Calculated properties

Compound & Symmetry & Method & Mixing enthalpy with respect to C2/m K₂Cd₂STe₂ and C2/m K₂Cd₂SSe₂ [meV atom⁻¹] \\
\hline
K₂Cd₂STeSe & Cm, #8 & OFR2 & 5.454 \\